In the lab, Mo3Si (Pm-3n) shows a C44 of 130 GPa (single crystal, nanoindentation). Within r2SCAN, A15 Mo3Si (Pm-3n) is found to have a C33 of 498 GPa, a C44 of 121 GPa and a C66 of 121 GPa.